## SmNi2Sn2 [P4/nmm]
RPBE results
remark: +1.69 eV and +1.71 eV on other faces
RPBE adsorption energy difference E<sub>ads</sub>(H) − E<sub>ads</sub>(S): 1.47 eV

## DyCoSi<sub>2</sub> [No. 63]
RPBE results
remark: +1.77 eV on another face
RPBE adsorption energy difference E<sub>ads</sub>(H) − E<sub>ads</sub>(S): 1.48 eV

## NbTc<sub>2</sub>As [No. 225]
RPBE results
remark: +2.08 eV on another face
RPBE adsorption energy difference E<sub>ads</sub>(H) − E<sub>ads</sub>(S): 2.34 eV